r2SCAN meta-GGA gives Ce₃Ag₄Sn₄ intermetallic [Immm] a Vzz(Ag) of -2.99 ×10²¹ V/m² and an asymmetry parameter η of the Ag EFG tensor of 0.53.
r²SCAN+U predicts that BaYCuFeO₅ [P4mm] has a Vzz(Cu) of -6.43 ×10²¹ V/m², an asymmetry parameter η of the Cu EFG tensor of 0.00, a magnitude of CQ(Cu) of 34.2 MHz, a highest Cu NQR frequency of 17.1 MHz, a Vzz(Fe) of -0.48 ×10²¹ V/m² and an asymmetry parameter η of the Fe EFG tensor of 0.00.
r²SCAN+U gives CsAcMo₂O₇ (cesium actinium molybdenum oxide) [P4/mmm] a Vzz(Cs) of 1.22 ×10²¹ V/m², an asymmetry parameter η of the Cs EFG tensor of 0.00, a magnitude of CQ(Cs) of 0.102 MHz, a highest Cs NQR frequency of 0.022 MHz, a Vzz(Ac) of -3.52 ×10²¹ V/m² and an asymmetry parameter η of the Ac EFG tensor of 0.00.
r2SCAN meta-GGA gives BaHfCuAs3 [Cmcm] a Vzz(Ba) of 11.2 ×10²¹ V/m², an asymmetry parameter η of the Ba EFG tensor of 0.25, a magnitude of CQ(Ba) of 63.8 MHz, a highest Ba NQR frequency of 32.2 MHz, a Vzz(Hf) of -13.8 ×10²¹ V/m² and an asymmetry parameter η of the Hf EFG tensor of 0.58.
r²SCAN+rVV10 predicts that BiTeSe [C2/m] has a Vzz(Bi) of -23.3 ×10²¹ V/m², an asymmetry parameter η of the Bi EFG tensor of 0.08, a magnitude of CQ(Bi) of 238 MHz, a highest Bi NQR frequency of 39.6 MHz, a Vzz(Te) of 58.3 ×10²¹ V/m² and an asymmetry parameter η of the Te EFG tensor of 0.01.
r2SCAN meta-GGA gives LaAg₂Zn₄ intermetallic [I4/mmm] a Vzz(La) of -1.05 ×10²¹ V/m², an asymmetry parameter η of the La EFG tensor of 0.00, a magnitude of CQ(La) of 5.22 MHz, a highest La NQR frequency of 1.12 MHz, a Vzz(Ag) of -3.04 ×10²¹ V/m² and an asymmetry parameter η of the Ag EFG tensor of 0.00.
r2SCAN meta-GGA gives Sr₄MgPd intermetallic [C2/c] a Vzz(Mg) of -0.54 ×10²¹ V/m², an asymmetry parameter η of the Mg EFG tensor of 0.03, a magnitude of CQ(Mg) of 2.58 MHz, a highest Mg NQR frequency of 0.775 MHz, a Vzz(Pd) of 6.34 ×10²¹ V/m² and an asymmetry parameter η of the Pd EFG tensor of 0.74.
r²SCAN+rVV10 gives NaSrI₃ (sodium strontium iodide) [P6̄] a Vzz(Na) of -0.36 ×10²¹ V/m², an asymmetry parameter η of the Na EFG tensor of 0.00, a magnitude of CQ(Na) of 0.915 MHz, a highest Na NQR frequency of 0.458 MHz, a Vzz(Sr) of -3.49 ×10²¹ V/m² and an asymmetry parameter η of the Sr EFG tensor of 0.00.
r²SCAN+rVV10 gives K₂CdPo₂ [Ibam] a Vzz(Po) of -53.1 ×10²¹ V/m² and an asymmetry parameter η of the Po EFG tensor of 0.22.
r²SCAN+U+rVV10 gives CsSrVBr₆ (cesium strontium vanadium bromide) [P312] a Vzz(Cs) of -4.58 ×10²¹ V/m², an asymmetry parameter η of the Cs EFG tensor of 0.00, a magnitude of CQ(Cs) of 0.380 MHz, a highest Cs NQR frequency of 0.081 MHz, a Vzz(Sr) of 3.36 ×10²¹ V/m² and an asymmetry parameter η of the Sr EFG tensor of 0.00.
r2SCAN meta-GGA gives CaMg₂Zn₆ intermetallic [Immm] a Vzz(Ca) of 1.18 ×10²¹ V/m², an asymmetry parameter η of the Ca EFG tensor of 0.43, a magnitude of CQ(Ca) of 1.17 MHz, a highest Ca NQR frequency of 0.246 MHz, a Vzz(Mg) of 0.60 ×10²¹ V/m² and an asymmetry parameter η of the Mg EFG tensor of 0.76.
r2SCAN meta-GGA gives V₃Mo₂Cr₂ intermetallic [C2/m] a Vzz(Mo) of -1.80 ×10²¹ V/m², an asymmetry parameter η of the Mo EFG tensor of 0.01, a magnitude of CQ(Mo) of 0.956 MHz, a highest Mo NQR frequency of 0.287 MHz, a Vzz(Cr) of 0.48 ×10²¹ V/m² and an asymmetry parameter η of the Cr EFG tensor of 0.48.
r²SCAN+U gives Sr₂La₂CoW₂O₁₂ [R3̄m] a Vzz(Sr) of -1.07 ×10²¹ V/m², an asymmetry parameter η of the Sr EFG tensor of 0.00, a magnitude of CQ(Sr) of 7.90 MHz, a highest Sr NQR frequency of 1.32 MHz, a Vzz(La) of -8.24 ×10²¹ V/m² and an asymmetry parameter η of the La EFG tensor of 0.00.
r²SCAN+rVV10 predicts that BaSrMgAsP [Cmc2₁] has a Vzz(Ba) of 9.56 ×10²¹ V/m², an asymmetry parameter η of the Ba EFG tensor of 0.60, a magnitude of CQ(Ba) of 54.6 MHz, a highest Ba NQR frequency of 28.9 MHz, a Vzz(Sr) of 4.97 ×10²¹ V/m² and an asymmetry parameter η of the Sr EFG tensor of 0.20.
r2SCAN meta-GGA gives LiPbNpO₅ (lithium lead neptunium oxide) [C2/c] a Vzz(Li) of -0.061 ×10²¹ V/m², an asymmetry parameter η of the Li EFG tensor of 0.90, a magnitude of CQ(Li) of 0.059 MHz, a highest Li NQR frequency of 0.033 MHz, a Vzz(Pb) of 33.2 ×10²¹ V/m² and an asymmetry parameter η of the Pb EFG tensor of 0.65.
r2SCAN meta-GGA predicts that LaRuIrB₂ (lanthanum ruthenium iridium boride) [I4̄m2] has a Vzz(La) of -22.3 ×10²¹ V/m², an asymmetry parameter η of the La EFG tensor of 0.00, a magnitude of CQ(La) of 111 MHz, a highest La NQR frequency of 23.8 MHz, a Vzz(Ru) of 14.8 ×10²¹ V/m² and an asymmetry parameter η of the Ru EFG tensor of 0.00.
r²SCAN+rVV10 gives AgHg₂GaTe₄ (silver mercury gallium telluride) [I4̄2m] a Vzz(Ag) of 3.72 ×10²¹ V/m², an asymmetry parameter η of the Ag EFG tensor of 0.00, a Vzz(Ga) of 0.39 ×10²¹ V/m², an asymmetry parameter η of the Ga EFG tensor of 0.00, a magnitude of CQ(Ga) of 1.60 MHz and a highest Ga NQR frequency of 0.800 MHz.
r2SCAN meta-GGA predicts that YCoAl [Pnma] has a Vzz(Y) of 4.86 ×10²¹ V/m², an asymmetry parameter η of the Y EFG tensor of 0.84, a Vzz(Co) of -2.19 ×10²¹ V/m², an asymmetry parameter η of the Co EFG tensor of 0.83, a magnitude of CQ(Co) of 22.2 MHz and a highest Co NQR frequency of 4.41 MHz.
r2SCAN meta-GGA predicts that MoCoNi₃ intermetallic [Cm] has a Vzz(Mo) of -3.67 ×10²¹ V/m², an asymmetry parameter η of the Mo EFG tensor of 0.16, a magnitude of CQ(Mo) of 1.95 MHz, a highest Mo NQR frequency of 0.583 MHz, a Vzz(Co) of 2.16 ×10²¹ V/m² and an asymmetry parameter η of the Co EFG tensor of 0.18.
r2SCAN meta-GGA predicts that K₂Tl(CO₃)₂ [C2/m] has a Vzz(C) of 2.72 ×10²¹ V/m² and an asymmetry parameter η of the C EFG tensor of 0.36.
r²SCAN+rVV10 gives RbH2SI [Pmma] a Vzz(Rb) of 3.85 ×10²¹ V/m², an asymmetry parameter η of the Rb EFG tensor of 0.10, a magnitude of CQ(Rb) of 12.4 MHz, a highest Rb NQR frequency of 6.22 MHz, a Vzz(H) of 1.91 ×10²¹ V/m² and an asymmetry parameter η of the H EFG tensor of 0.15.
r2SCAN meta-GGA predicts that LuNiBC [P4/nmm] has a Vzz(C) of -1.54 ×10²¹ V/m² and an asymmetry parameter η of the C EFG tensor of 0.00.
r²SCAN+rVV10 predicts that Y₅In₂Bi₂ intermetallic [Cmce] has a Vzz(In) of 10.0 ×10²¹ V/m², an asymmetry parameter η of the In EFG tensor of 0.12, a magnitude of CQ(In) of 187 MHz, a highest In NQR frequency of 31.1 MHz, a Vzz(Bi) of 5.43 ×10²¹ V/m² and an asymmetry parameter η of the Bi EFG tensor of 0.88.
r2SCAN meta-GGA gives YAu₂Zn₂ intermetallic [I4/mmm] a Vzz(Y) of 7.36 ×10²¹ V/m², an asymmetry parameter η of the Y EFG tensor of 0.00, a Vzz(Zn) of -3.21 ×10²¹ V/m², an asymmetry parameter η of the Zn EFG tensor of 0.00, a magnitude of CQ(Zn) of 9.48 MHz and a highest Zn NQR frequency of 2.84 MHz.
r2SCAN meta-GGA predicts that Sc₂Zn₇ intermetallic [Cmcm] has a Vzz(Sc) of -1.01 ×10²¹ V/m², an asymmetry parameter η of the Sc EFG tensor of 0.15, a magnitude of CQ(Sc) of 5.38 MHz and a highest Sc NQR frequency of 1.15 MHz.
r2SCAN meta-GGA gives BaSn₂IF₅ [Pmma] a Vzz(I) of 4.43 ×10²¹ V/m², an asymmetry parameter η of the I EFG tensor of 0.90, a magnitude of CQ(I) of 73.7 MHz and a highest I NQR frequency of 19.8 MHz.
r2SCAN meta-GGA gives Co₃Ni₂Ir₄ intermetallic [C2/m] a Vzz(Ni) of 1.54 ×10²¹ V/m², an asymmetry parameter η of the Ni EFG tensor of 0.38, a magnitude of CQ(Ni) of 6.05 MHz and a highest Ni NQR frequency of 3.10 MHz.
r2SCAN meta-GGA predicts that Pd8GeP2 [C2/m] has a Vzz(Ge) of 7.17 ×10²¹ V/m², an asymmetry parameter η of the Ge EFG tensor of 0.11, a magnitude of CQ(Ge) of 34.0 MHz, a highest Ge NQR frequency of 5.66 MHz, a Vzz(P) of 2.33 ×10²¹ V/m² and an asymmetry parameter η of the P EFG tensor of 0.36.
r2SCAN meta-GGA gives mayenite electride (Ca₆Al₇O₁₆) a Vzz(Ca) of -4.73 ×10²¹ V/m², an asymmetry parameter η of the Ca EFG tensor of 0.95, a magnitude of CQ(Ca) of 4.67 MHz and a highest Ca NQR frequency of 0.902 MHz.
r2SCAN meta-GGA gives YCu₂GaSi (yttrium copper gallium silicide) [I4mm] a Vzz(Y) of 1.95 ×10²¹ V/m², an asymmetry parameter η of the Y EFG tensor of 0.00, a Vzz(Cu) of 0.78 ×10²¹ V/m², an asymmetry parameter η of the Cu EFG tensor of 0.65, a magnitude of CQ(Cu) of 4.14 MHz and a highest Cu NQR frequency of 2.21 MHz.
r2SCAN meta-GGA gives SrGa2Ge [Pnma] a Vzz(Sr) of -1.56 ×10²¹ V/m², an asymmetry parameter η of the Sr EFG tensor of 0.91, a magnitude of CQ(Sr) of 11.5 MHz, a highest Sr NQR frequency of 1.79 MHz, a Vzz(Ge) of 5.86 ×10²¹ V/m² and an asymmetry parameter η of the Ge EFG tensor of 0.23.
r2SCAN meta-GGA predicts that Li4PaHf3S8 [R-3m] has a Vzz(Hf) of 5.08 ×10²¹ V/m², an asymmetry parameter η of the Hf EFG tensor of 0.72, a magnitude of CQ(Hf) of 414 MHz and a highest Hf NQR frequency of 83.8 MHz.